At the r2SCAN level, orthorhombic magnesium titanium nitride (MgTi2N3) (Immm, #71) shows an avg. imaginary dielectric constant from band-to-band transitions (800–2500 nm) of 4.0, a spectrally averaged (700–1350 nm) volume-normalised absorption of a small nanosphere in water of 18.8 μm² per μm³ and a spectrally averaged (400–700 nm) volume-normalised absorption of a small nanosphere in water of 10.3 μm² per μm³.

At the r2SCAN level, ScAg3 (Pmmn) shows an avg. imaginary dielectric constant from band-to-band transitions (800–2500 nm) of 29.0, a spectrally averaged (700–1350 nm) volume-normalised absorption of a small nanosphere in water of 6.3 μm² per μm³ and a spectrally averaged (400–700 nm) volume-normalised absorption of a small nanosphere in water of 24.6 μm² per μm³.

At the r2SCAN level, tetragonal Mg-Pd-Tl compound MgPd6Tl (I4mm, #107) shows an avg. imaginary dielectric constant from band-to-band transitions (800–2500 nm) of 51.7, a spectrally averaged (700–1350 nm) volume-normalised absorption of a small nanosphere in water of 4.1 μm² per μm³ and a spectrally averaged (400–700 nm) volume-normalised absorption of a small nanosphere in water of 18.2 μm² per μm³.

According to r2SCAN, Ta4MoFe (P4/mmm) has an avg. imaginary dielectric constant from band-to-band transitions (800–2500 nm) of 50.1, a spectrally averaged (700–1350 nm) volume-normalised absorption of a small nanosphere in water of 3.7 μm² per μm³ and a spectrally averaged (400–700 nm) volume-normalised absorption of a small nanosphere in water of 11.3 μm² per μm³.

According to r2SCAN, orthorhombic scandium palladium telluride (Sc7Pd2Te2) (Imm2, #44) has an avg. imaginary dielectric constant from band-to-band transitions (800–2500 nm) of 29.3, a spectrally averaged (700–1350 nm) volume-normalised absorption of a small nanosphere in water of 6.7 μm² per μm³ and a spectrally averaged (400–700 nm) volume-normalised absorption of a small nanosphere in water of 19.7 μm² per μm³.

At the r2SCAN level, tetragonal Li-Y-Al compound LiY4Al3 (I4/mmm, #139) shows an avg. imaginary dielectric constant from band-to-band transitions (800–2500 nm) of 25.4, a spectrally averaged (700–1350 nm) volume-normalised absorption of a small nanosphere in water of 3.9 μm² per μm³ and a spectrally averaged (400–700 nm) volume-normalised absorption of a small nanosphere in water of 15.4 μm² per μm³.

According to r2SCAN, Fe5SiB2 (I4/mcm) has an avg. imaginary dielectric constant from band-to-band transitions (800–2500 nm) of 37.5, a spectrally averaged (700–1350 nm) volume-normalised absorption of a small nanosphere in water of 5.6 μm² per μm³ and a spectrally averaged (400–700 nm) volume-normalised absorption of a small nanosphere in water of 16.9 μm² per μm³.

According to r2SCAN, NbIrGe (Pnma) has an avg. imaginary dielectric constant from band-to-band transitions (800–2500 nm) of 35.7, a spectrally averaged (700–1350 nm) volume-normalised absorption of a small nanosphere in water of 3.18 μm² per μm³ and a spectrally averaged (400–700 nm) volume-normalised absorption of a small nanosphere in water of 10.9 μm² per μm³.

At the r²SCAN+rVV10 level, monoclinic Ba3Ge2N2 (P21/m, #11) shows an avg. imaginary dielectric constant from band-to-band transitions (800–2500 nm) of 1.2, a spectrally averaged (700–1350 nm) volume-normalised absorption of a small nanosphere in water of 4.0 μm² per μm³ and a spectrally averaged (400–700 nm) volume-normalised absorption of a small nanosphere in water of 11.7 μm² per μm³.

According to r2SCAN, half-Heusler VCoSb has an avg. imaginary dielectric constant from band-to-band transitions (800–2500 nm) of 13.4, a spectrally averaged (700–1350 nm) volume-normalised absorption of a small nanosphere in water of 3.3 μm² per μm³ and a spectrally averaged (400–700 nm) volume-normalised absorption of a small nanosphere in water of 9.1 μm² per μm³.

At the r2SCAN level, hexagonal strontium copper silicide (Sr4Cu3Si) (P-6m2, #187) shows an avg. imaginary dielectric constant from band-to-band transitions (800–2500 nm) of 27.2, a spectrally averaged (700–1350 nm) volume-normalised absorption of a small nanosphere in water of 8.4 μm² per μm³ and a spectrally averaged (400–700 nm) volume-normalised absorption of a small nanosphere in water of 41.7 μm² per μm³.

At the r2SCAN level, hexagonal Sc-Pt-In compound ScPtIn (P-62m, #189) shows an avg. imaginary dielectric constant from band-to-band transitions (800–2500 nm) of 22.3, a spectrally averaged (700–1350 nm) volume-normalised absorption of a small nanosphere in water of 5.5 μm² per μm³ and a spectrally averaged (400–700 nm) volume-normalised absorption of a small nanosphere in water of 15.4 μm² per μm³.

At the r2SCAN level, LiMgIn (P3m1) shows an avg. imaginary dielectric constant from band-to-band transitions (800–2500 nm) of 29.7, a spectrally averaged (700–1350 nm) volume-normalised absorption of a small nanosphere in water of 4.1 μm² per μm³ and a spectrally averaged (400–700 nm) volume-normalised absorption of a small nanosphere in water of 7.0 μm² per μm³.

At the r2SCAN level, ScGe2 (Cmcm) shows an avg. imaginary dielectric constant from band-to-band transitions (800–2500 nm) of 36.7, a spectrally averaged (700–1350 nm) volume-normalised absorption of a small nanosphere in water of 4.7 μm² per μm³ and a spectrally averaged (400–700 nm) volume-normalised absorption of a small nanosphere in water of 14.9 μm² per μm³.

At the r2SCAN level, MnIr5 (P2/m) shows an avg. imaginary dielectric constant from band-to-band transitions (800–2500 nm) of 92.2, a spectrally averaged (700–1350 nm) volume-normalised absorption of a small nanosphere in water of 2.1 μm² per μm³ and a spectrally averaged (400–700 nm) volume-normalised absorption of a small nanosphere in water of 7.9 μm² per μm³.

According to r2SCAN, orthorhombic scandium aluminum silicide (Sc3AlSi2) (Cmcm, #63) has an avg. imaginary dielectric constant from band-to-band transitions (800–2500 nm) of 23.6, a spectrally averaged (700–1350 nm) volume-normalised absorption of a small nanosphere in water of 7.6 μm² per μm³ and a spectrally averaged (400–700 nm) volume-normalised absorption of a small nanosphere in water of 14.4 μm² per μm³.

According to r²SCAN+rVV10, orthorhombic Hf-Pt compound Hf2Pt3 (Cmcm, #63) has an avg. imaginary dielectric constant from band-to-band transitions (800–2500 nm) of 22.8, a spectrally averaged (700–1350 nm) volume-normalised absorption of a small nanosphere in water of 8.9 μm² per μm³ and a spectrally averaged (400–700 nm) volume-normalised absorption of a small nanosphere in water of 11.8 μm² per μm³.

According to r2SCAN, Sc3Ir2Cu (P-3m1) has an avg. imaginary dielectric constant from band-to-band transitions (800–2500 nm) of 34.5, a spectrally averaged (700–1350 nm) volume-normalised absorption of a small nanosphere in water of 5.4 μm² per μm³ and a spectrally averaged (400–700 nm) volume-normalised absorption of a small nanosphere in water of 21.6 μm² per μm³.

At the r2SCAN level, TiCu3 (Pmmn) shows an avg. imaginary dielectric constant from band-to-band transitions (800–2500 nm) of 32.0, a spectrally averaged (700–1350 nm) volume-normalised absorption of a small nanosphere in water of 5.3 μm² per μm³ and a spectrally averaged (400–700 nm) volume-normalised absorption of a small nanosphere in water of 15.0 μm² per μm³.

According to r2SCAN, Li2AgAl2 (R-3m) has an avg. imaginary dielectric constant from band-to-band transitions (800–2500 nm) of 6.3, a spectrally averaged (700–1350 nm) volume-normalised absorption of a small nanosphere in water of 8.1 μm² per μm³ and a spectrally averaged (400–700 nm) volume-normalised absorption of a small nanosphere in water of 12.6 μm² per μm³.

At the r2SCAN level, SrIr3Ga2 (P6/mmm) shows an avg. imaginary dielectric constant from band-to-band transitions (800–2500 nm) of 39.9, a spectrally averaged (700–1350 nm) volume-normalised absorption of a small nanosphere in water of 3.3 μm² per μm³ and a spectrally averaged (400–700 nm) volume-normalised absorption of a small nanosphere in water of 24.2 μm² per μm³.

At the r2SCAN level, hexagonal Ba-Pd-In compound BaPd2In3 (P6/mmm, #191) shows an avg. imaginary dielectric constant from band-to-band transitions (800–2500 nm) of 24.6, a spectrally averaged (700–1350 nm) volume-normalised absorption of a small nanosphere in water of 4.9 μm² per μm³ and a spectrally averaged (400–700 nm) volume-normalised absorption of a small nanosphere in water of 31.5 μm² per μm³.

According to r2SCAN, orthorhombic Ca-Pd-Bi compound Ca2Pd2Bi (Immm, #71) has an avg. imaginary dielectric constant from band-to-band transitions (800–2500 nm) of 12.9, a spectrally averaged (700–1350 nm) volume-normalised absorption of a small nanosphere in water of 6.5 μm² per μm³ and a spectrally averaged (400–700 nm) volume-normalised absorption of a small nanosphere in water of 19.7 μm² per μm³.

At the r2SCAN level, orthorhombic La-Pd-Ga compound La2Pd5Ga3 (Ibam, #72) shows an avg. imaginary dielectric constant from band-to-band transitions (800–2500 nm) of 41.9, a spectrally averaged (700–1350 nm) volume-normalised absorption of a small nanosphere in water of 5.5 μm² per μm³ and a spectrally averaged (400–700 nm) volume-normalised absorption of a small nanosphere in water of 20.0 μm² per μm³.